[r2SCAN ΔSCF on r2SCAN+rVV10 geometries] wurtzite ZnO(10-10) fluorinated to 11.9 F/nm², surface Zn atom (bonded to 3 F and O, and to Cl of the adsorbate; 1.4 Å below the adsorbate-free surface's top heavy atom) beside reacted SiH2Cl2 (split into ClFH2Si (with F from the slab, with no bond to the surface) and Cl (on Zn)), 0.75 nm⁻² coverage (remark: its lab check passed, but had no case like this; the surface is metastable, as it has a lower form; its calibration, in a metal, may not carry over; other products may be lower): core-level Zn 2p3/2 binding energy (from the vacuum level of the adsorbate-free surface, calibrated to one measured line) = 1028.76 eV